β-Si3N4(0001) with 6.0 NH2 and 6.0 NH per nm², C atom (in C13H17HfO; bonded to 3 H and C; one of 2 alike) of the adsorbed product of the step N-H* + Hf(MeCp)2Me(OMe) → N-Hf(MeCp)2(OMe)* + CH4, coverage 0.67 per nm² | r²SCAN ΔSCF on r²SCAN+rVV10 geometries (remark: not checked against measurements; the product may have lower forms) | initial-state part of the C 1s shift (relative to C bonded to 3 H and C in gaseous Hf(MeCp)2Me(OMe)) -0.02 eV
bare (111)-oriented copper surface, C atom (bonded to 3 H and C; one of 4 alike) of intact adsorbed Zr(NEtMe)4, coverage 0.67 per nm² | r²SCAN ΔSCF on r²SCAN+rVV10 geometries (remark: not checked against measurements) | initial-state part of the C 1s shift (relative to C bonded to 3 H and C in gaseous Zr(NEtMe)4, after adding the adsorbate-free surface's work function) 1.36 eV
SiO₂/4H-SiC(1-100) interface, C atom (bonded to 1 C at 1.51 Å and 3 Si at 1.94 to 1.98 Å; bonded to the added C; 1.1 Å into the 4H-SiC from the interface) at interstitial C (charge +1; spin moment 1 μB; 0.9 Å into the 4H-SiC from the interface) in a stack | PBEsol ΔSCF on HSE06 geometries (remark: atoms' shifts narrowly missed their lab check; one small model of the interface; includes a wider rearrangement of the stack; atoms move off their sites) | ΔE_init(C 1s) relative to the mean binding energy inside defect-free 4H-SiC 1.56 eV | screening term in ΔE_B(C 1s), with the mean line inside the defect-free 4H-SiC taken as zero -0.04 eV
F/Si(100)-(2×1) (1 ML, one F per dimer atom), C atom (bonded to H and 2 C; one of 3 alike) of intact adsorbed pyridine, coverage 0.85 per nm² | r²SCAN ΔSCF on r²SCAN+rVV10 geometries (remark: not checked against measurements; at best metastable, as a reacted form is lower) | initial-state part of the C 1s shift (relative to C bonded to H and 2 C in gaseous pyridine, a mean over 3 such atoms) 2.54 eV